Computed values

formula	system	functional	remark	result
reactant complex of the gas-phase reaction HfCpCl3 + Si(OCH3)(OSiH3)3 → Hf(CH3O)CpCl2 + SiCl(OSiH3)3	singlet; second reactant: a molecular model of a methoxy group; surface modeled: silica	ωB97X-D3(BJ)	-	r_Hf–Cl (bond cleaved in the reaction) 2.47 Å; MBO(Hf–Cl) for the bond broken during the reaction 0.91; r_Si–O (bond cleaved in the reaction) 1.67 Å; MBO(Si–O) for the bond broken during the reaction 1.00; Hf-O internuclear distance for the bond formed in going from reactants to products 2.34 Å; MBO(Hf–O) for the bond formed during the reaction 0.27
gaseous HfCl3(SMe)⁻	doublet, anion of: trichloro(methanethiolato)hafnium	ωB97X-D3(BJ)	-	Hf(center)–Cl(ligand) distance 2.421 Å; hafnium–sulfur distance 2.436 Å; minimum Cl-Hf-Cl angle 98 degrees; largest chlorine–hafnium–chlorine bond angle 135 degrees; smallest angle between Hf–Cl and Hf–S bonds at the same Hf atom 99 degrees; maximum Cl-Hf-S angle 135 degrees
transition state for HfCl₄ + SiH(NH₂)₃ → HfHCl₃ + SiCl(NH₂)₃ in the gas phase	singlet path; second reactant: a molecular model of a hydride on nitride; surface modeled: silicon nitride	ωB97X-D3(BJ)	another of the model's groups binds in the highest saddle, which may lie too low	bond-breaking Hf···Cl distance 2.73 Å; Mayer bond order of the breaking Hf–Cl bond 0.33; bond-breaking Si···H distance 2.05 Å; Mayer bond order of the breaking Si–H bond 0.22; r(Hf–H) for the bond being formed 1.90 Å; Mayer bond index for the forming Hf-H bond 0.70